We ran hybrid DFT (HSE06) on MgScRhSn (#216) (remark: without LO-TO splitting) and found that its maximum zone-center phonon frequency (no LO-TO splitting) is 252 cm⁻¹.

We ran WC on Ba₂SrHf₂O₇ (#139) (remark: doubtful) and found that its direction-averaged hole mass mh (harmonic mean) is 1.440 mₑ.

We ran DFT (LDA) on CuAl (#62) and found that its computed E_gap is 0.0 eV. Experiment gives CuAl (C2/m) a band gap of 0 eV (metallic, no gap).

When Zn₂SiO₄ (#121) is calculated with DFT (LDA), the θD^el is 400.2 K. As measured, Zn2SiO4 (willemite, R-3) has a Debye temperature of 815 K (298 K, calorimetric, effective value from heat capacity at room temperature).

When Hf2TiTaN (P4/mmm) is calculated with DFT-PBEsol, the in-plane ρλ product is 10.66 10⁻¹⁶ Ω m², the (ρλ)_c is 11.67 10⁻¹⁶ Ω m², the VRH Poisson's ratio is 0.271, the longitudinal wave velocity of the polycrystalline aggregate is 5.029 km s⁻¹, the shear sound speed (polycrystalline) is 2.820 km s⁻¹ and the θD^el is 370.3 K.

We ran DFT-PBEsol on TaPt₂ (#63) and found that its largest Pt–ligand distance in the first coordination shell is 3.117 Å.

We ran DFT (LDA) on BiSeBr (P63mc) (+2.25% biaxial strain in the (0001) plane) and found that its cell volume per atom is 30 Å³/atom.

When ordered Sc₀.₅In₀.₂₅Al₀.₂₅N (#160) is calculated with TASK, the computed Eg^dir is 2.491 eV.

When Tl₃TeBr (#12) is calculated with SevenNet-l3i5 (machine-learned potential), the lowest zone-center optical phonon frequency (negative if imaginary) is 17.13 cm⁻¹.

We ran DFT-PBEsol on Rb₂ZnF₆ (#225) and found that its G_VRH is 6.42 GPa, its Young's modulus E in the Hill approximation is 17.28 GPa, its stiffness matrix element C11 is 26.65 GPa, its stiffness matrix element C12 is 14.76 GPa, its stiffness matrix element C44 is 6.76 GPa and its VRH Poisson's ratio is 0.346.

When ScHfCu₄ (#123) (on the lattice of ScHfAu4) is calculated with DFT (r2SCAN), the electronic density of states near the Fermi level (within about 0.2 eV) is 0.379 states/eV per atom, the directionally averaged bare plasma frequency is 3.302 eV, the unscreened plasma energy in the basal plane is 3.744 eV, the (ρλ)_avg over directions is 22.73 10⁻¹⁶ Ω m² and the in-plane ρλ product is 17.15 10⁻¹⁶ Ω m².

When In₅N₃As₂ (#160) is calculated with PET-OMat-S (machine-learned potential) (remark: without LO-TO splitting), the maximum zone-center phonon frequency (no LO-TO splitting) is 508 cm⁻¹.

When Te₄As₃PI₄ (#156) (+1.6% uniaxial strain along [1-100]) is calculated with rVV10, the E(ε) − E(0) is 1.232 meV per atom and the uniaxial normal stress (compression negative) is 0.774 GPa.

When Hf₃C₂N (#164) (+1.8% shear strain between [0001] and [1-100]) is calculated with DFT-PBEsol, the lowest zone-center optical phonon frequency (negative if imaginary) is 103.3 cm⁻¹.

When Mg₂HfO₄ (#227) (at 4 GPa) is calculated with PET-MAD-S 1.6 (machine-learned potential), the average lattice thermal conductivity at 300 K is 19.37 W m⁻¹ K⁻¹ and the κl,avg (300 K, no isotope scattering) is 19.71 W m⁻¹ K⁻¹.

We ran DFT-PBEsol on TlInSeCl6 (I-4) and found that its cell volume per atom is 26 Å³/atom.